Simulation summary

With PBEsol ΔSCF on r2SCAN+rVV10 geometries, we obtain for a surface Ti atom (bonded to 3 N, and to 2 O of the adsorbate; 0.1 Å above the adsorbate-free surface's top heavy atom) beside reacted RuO4 (split into Ru (on Ti) and 4 × O (on Ti)) on bare TiN(111), ending in Ti (coverage 1.08 per nm²) (remark: its lab check passed, but had no case like this; other products may be lower) a core-level Ti 2p3/2 binding-energy shift (relative to the substrate's own line) of 0.07 eV.
Calculations on a Ti atom (in C9H21O3Ti; bonded to 3 O, and to 3 O of the surface) of the adsorbed product of the step O-H* + Ti(OiPr)4 → O-Ti(OiPr)3* + iPrOH on hydroxylated (-111) surface of monoclinic HfO2 (2.3 terminal OH/nm², 2.3 bridging OH/nm², 2.3 H2O/nm²) (coverage 0.76 per nm²) with r2SCAN ΔSCF on r2SCAN+rVV10 geometries (remark: not checked against measurements; the product may have lower forms; less sure for a transition metal in a compound) yield a core-level Ti 2p3/2 binding-energy shift (relative to Ti bonded to 4 O in gaseous Ti(OiPr)4) of 0.02 eV, an initial-state part of the Ti 2p3/2 shift (relative to Ti bonded to 4 O in gaseous Ti(OiPr)4) of 1.23 eV and a final-state (screening) part of the Ti 2p3/2 shift (relative to Ti bonded to 4 O in gaseous Ti(OiPr)4) of -1.21 eV.
With HSE06 ΔSCF on r2SCAN+rVV10 geometries, we obtain for a Ti atom (bonded to 4 Cl, and to O of the surface) of intact adsorbed TiCl4 on bare (-111) surface of monoclinic ZrO2 (coverage 0.75 per nm²) (remark: not checked against measurements; less sure, as electrons probably drifted into a level that the hole pulls down; less sure for a transition metal in a compound) a core-level Ti 2p3/2 binding-energy shift (relative to Ti bonded to 4 Cl in gaseous TiCl4) of -1.56 eV.
Calculations on a surface Ti atom (bonded to 8 Si, and to Br of the adsorbate; 0.1 Å above the adsorbate-free surface's top heavy atom; one of 2 alike) beside reacted SiBr4 (split into Br2Si (on Si and Ti) and 2 × Br (on Ti)) on clean (001)-oriented C54 TiSi2 surface (coverage 0.64 per nm²) with PBEsol ΔSCF on r2SCAN+rVV10 geometries (remark: its lab check passed, but had no case like this; the thin slab distorts; the surface is metastable, as it has a lower form; other products may be lower) yield a core-level Ti 2p3/2 binding-energy shift (relative to the substrate's own line) of 0.72 eV.
Calculations on a surface Ti atom (bonded to 5 O, and to O of the adsorbate; 1.5 Å below the adsorbate-free surface's top heavy atom) beside the adsorbed product of the step O-H* + Ti(OMe)4 → O-Ti(OMe)3* + MeOH on anatase TiO2(001) hydroxylated to 4.7 terminal OH groups/nm² (coverage 0.78 per nm²) with r2SCAN ΔSCF on r2SCAN+rVV10 geometries (remark: its lab check passed, but had no case like this; the real surface's full reconstruction is left out; the product may have lower forms; less sure for a transition metal in a compound) yield a core-level Ti 2p3/2 binding-energy shift (relative to the substrate's own line) of -0.11 eV, an initial-state part of the Ti 2p3/2 shift (relative to the substrate's own line) of -0.14 eV and a final-state (screening) part of the Ti 2p3/2 shift (relative to the substrate's own line) of 0.03 eV.
Calculations on a Ti atom (in Cl3Ti; bonded to 3 Cl, and to 3 O of the surface) of reacted TiCl4 (split into Cl3Ti (on In and O) and Cl (on In)) on clean bixbyite In2O3(111) surface (coverage 0.56 per nm²) with HSE06 ΔSCF on r2SCAN+rVV10 geometries (remark: not checked against measurements; other products may be lower; less sure, as electrons probably drifted into a level that the hole pulls down; less sure for a transition metal in a compound) yield a core-level Ti 2p3/2 binding-energy shift (relative to Ti bonded to 4 Cl in gaseous TiCl4) of -1.76 eV.
Calculations on a Ti atom (bonded to 4 Cl, and to 2 O of the surface) of intact adsorbed TiCl4 on bare a-Al2O3 (coverage 0.90 per nm²) with HSE06 ΔSCF on r2SCAN+rVV10 geometries (remark: not checked against measurements; one small patch, and a learned potential made the glass; at best metastable, as a reacted form is lower; less sure, as electrons probably drifted into a level that the hole pulls down; less sure for a transition metal in a compound) yield a core-level Ti 2p3/2 binding-energy shift (relative to Ti bonded to 4 Cl in gaseous TiCl4) of -0.67 eV.